harmonic transition-state theory on optB88-vdW//rev-vdW-DF2 predicts that the reaction CH3CH2I* → CH2CH2I* + H* on Ru(0001) precovered with 2.9 CH2CHCH2 per nm² (1.02 nm² cell) (remark: the same calculation in rev-vdW-DF2 missed its lab check on clean surfaces' barriers; any barrier to entering the layer is left out) has a common logarithm of the reaction probability per surface collision from the gas phase at 300 °C, layer blocking not included of -2.0.
harmonic transition-state theory on RPBE//rev-vdW-DF2 predicts that the reaction Rh(Me-amd)(CO)2* → Rh(Me-amd)(CO)* + CO* on Rh(111) precovered with 10.2 H per nm² (1.57 nm² cell, Me-amd: N,N'-dimethylacetamidinate) (remark: may be too fast, as any rise to the separated fragments isn't counted) has a common logarithm of the reaction probability per surface collision from the gas phase at 300 °C, layer blocking not included of -3.9.